| crystal | space group | system | theory | remark | result | lab value |
|---|---|---|---|---|---|---|
| GeSiN2O | Cm | -0.75% biaxial strain in the (100) plane | r2SCAN | - | volume 12.8 Å³/atom | - |
| half-Heusler ScAuSn | - | - | PET-MAD-S 1.6 (machine-learned potential) | - | formation energy -0.84 eV/atom | - |
| sodium lanthanum titanate (NaLaTi$_{2}$O$_{6}$) | No. 123 | - | HSE06 | - | calculated smallest direct gap 3.572 eV | - |
| cinnabar-type CdTe | P3121 | +1.5% biaxial strain in the (0001) plane | PBE+D3(BJ) | - | calculated smallest direct gap 0.441 eV | unstrained CdTe (F-43m): band gap = 1.45 eV (bulk) |
| alpha-silicon nitride | - | - | PET-MAD-S 1.6 (machine-learned potential) | - | elastic constant C44 131.4 GPa | - |
| WMo | No. 67 | at 12 GPa | PBE | - | density of states within about 0.2 eV of the Fermi level 0.545 states/eV per atom; mean Fermi velocity 7.595 10⁵ m/s | - |
| Sr$_{2}$TiPbO$_{6}$ | No. 38 | at 9 GPa | PBE | - | lattice constant a 7.995 Å; lattice constant b 5.768 Å; lattice constant c 5.787 Å; density 6.550 g/cm³; mean distance to the nearest neighbour 2.066 Å; shortest distance from Sr to its first shell of neighbours 2.610 Å | - |
| CuPt-ordered In2AsSb | R3m | -0.75% biaxial strain in the (10-10) plane | CHGNet 0.3.0 (machine-learned potential) | - | volume 32.7 Å³/atom | - |
| CoMnFeO$_{4}$ | No. 15 | - | PBE+U | - | lattice constant a 8.351 Å; lattice constant b 8.390 Å; lattice constant c 6.058 Å; β of the conventional cell 132.9 ° | - |
| germanium monosulfide (GeS) | - | two-dimensional structure, -2% biaxial strain in its plane | PBE | without LO-TO splitting | highest zone-center phonon 328 cm-1 | - |
| KRbH$_{2}$ | No. 123 | - | PBEsol | without LO-TO splitting | highest zone-center phonon 770 cm-1 | - |
| cubic lead hafnate | - | - | r2SCAN | without LO-TO splitting | highest zone-center phonon 569 cm-1 | - |
| BaFe$_{2}$PAs | No. 107 | +3.6% uniaxial strain along [110], other dimensions held | r2SCAN | - | density of states within about 0.2 eV of the Fermi level 0.561 states/eV per atom; energy relative to the unstrained cell 13.75 meV/atom; uniaxial stress, positive in tension 6.456 GPa | - |
| InAlP$_{2}$ | No. 160 | at 8 GPa | PBEsol | - | lattice constant a 3.893 Å; lattice constant c 19.10 Å; density 4.048 g/cm³; mean distance to the nearest neighbour 2.341 Å | - |
| W$_{4}$IrNi | No. 166 | - | PBE | - | calculated band gap 0.00 eV | - |
| ScIn3O6 | P-3m1 | - | PBEsol | - | calculated smallest direct gap 1.160 eV | - |